| Crystal | System | Theory | Remark | Result |
|---|---|---|---|---|
| Cd-substituted wurtzite ZnS (50% cation-site substitution) | stress-free, Zn24Cd24S48 SQS supercell, one configuration | DFT (r2SCAN) | not checked against measurements | static k value perpendicular to the c-axis at fixed strain 8.69; κ33 (static, fixed strain) 9.23; ion-clamped dielectric constant perpendicular to c 5.40; high-frequency relative permittivity ε∞ along c 5.50 |
| wurtzite ZnO with Ca on 50% of the cation sites | stress-free, one quasi-random Zn24Ca24O48 cell | DFT (PBEsol) | not checked against measurements | static k value perpendicular to the c-axis at fixed strain 9.17; κ33 (static, fixed strain) 15.05 |
| Be and Ge co-doped wurtzite GaN (12.5% and 12.5% of cation sites, respectively) | stress-free, Ga36Be6Ge6N48 SQS supercell, one configuration | r2SCAN+rVV10 | not checked against measurements | static k value perpendicular to the c-axis at fixed strain 9.88; κ33 (static, fixed strain) 11.05 |